DFT results

Q: What does B2GP-PLYP-D3(BJ)//ωB97X-D3(BJ) give for the gas-phase dissociation HfMeF3 → HfMeF2 + F (remark: not checked against measurements)?
A: The BDE at 0 K is 7.12 eV.

Q: What does CCSD(T)//ωB97X-D3(BJ) give for the dissociation of BF(OH) into B(OH) and F in the gas phase (remark: not checked against measurements)?
A: The BDE at 0 K is 4.98 eV.

Task: estimate the CCSD(T)//ωB97X-D3(BJ) result for the gas-phase dissociation BuPO3H2 → CH2CH2P(O)(OH)2 + C2H5 (parent molecule: butylphosphonic acid) (remark: not checked against measurements).
Answer: BDE at 0 K 3.76 eV

Task: estimate the ωB97M-V//ωB97X-D3(BJ) result for the gas-phase dissociation YCl2(OEt) → YCl(OEt) + Cl (remark: not checked against measurements).
Answer: BDE at 0 K 5.36 eV

Q: What does PBE0-D3(BJ)//ωB97X-D3(BJ) give for the RuH + PF3 dissociation channel of the isolated RuH(PF3) molecule (remark: not checked against measurements)?
A: The BDE at 0 K is 2.04 eV.

Q: What does CCSD(T)//ωB97X-D3(BJ) give for the gas-phase dissociation PdF3 → PdF2 + F (remark: not checked against measurements; a ground state's spin is unsure)?
A: The BDE at 0 K is 1.88 eV.

Task: estimate the ωB97M-V//ωB97X-D3(BJ) result for the gas-phase dissociation n-C6H14 → CH3CH2CHCH2CH2CH3 + H (parent molecule: hexane) (remark: not checked against measurements).
Answer: BDE at 0 K 4.17 eV

Q: What does B2GP-PLYP-D3(BJ)//ωB97X-D3(BJ) give for the dissociation of OsH3 into OsH2 and H in the gas phase (remark: not checked against measurements)?
A: The BDE at 0 K is 2.93 eV.

Q: What does ωB97M-V//ωB97X-D3(BJ) give for the gas-phase dissociation MoOCl(OEt) → MoCl(OEt) + O (remark: not checked against measurements)?
A: The BDE at 0 K is 6.62 eV.

Q: What does PBE0-D3(BJ)//ωB97X-D3(BJ) give for the gas-phase dissociation BMe2(OH) → BMe2 + OH (remark: not checked against measurements)?
A: The BDE at 0 K is 6.20 eV.

Q: What does r2SCAN-D4//ωB97X-D3(BJ) give for the gas-phase dissociation InMe(OH) → In(OH) + CH3 (remark: not checked against measurements)?
A: The BDE at 0 K is 0.64 eV.

Task: estimate the ωB97M-V//ωB97X-D3(BJ) result for the PH2 + NH2 dissociation channel of the isolated PH2(NH2) molecule (remark: not checked against measurements).
Answer: BDE at 0 K 3.27 eV

Task: estimate the B2GP-PLYP-D3(BJ)//ωB97X-D3(BJ) result for the gas-phase dissociation Si(SiH3) → Si + SiH3 (remark: not checked against measurements).
Answer: BDE at 0 K 2.46 eV

Q: What does B2GP-PLYP-D3(BJ)//ωB97X-D3(BJ) give for the gas-phase dissociation ZnEt(SiMe3) → Zn(SiMe3) + C2H5 (remark: not checked against measurements)?
A: The BDE at 0 K is 2.62 eV.

Q: What does ωB97M-V//ωB97X-D3(BJ) give for the gas-phase dissociation ZnEtF → ZnF + C2H5 (remark: not checked against measurements)?
A: The BDE at 0 K is 3.01 eV.

Task: estimate the PBE0-D3(BJ)//ωB97X-D3(BJ) result for the gas-phase dissociation RuCp(SiH3)(CO) → Ru(SiH3)(CO) + Cp (remark: not checked against measurements).
Answer: BDE at 0 K 4.16 eV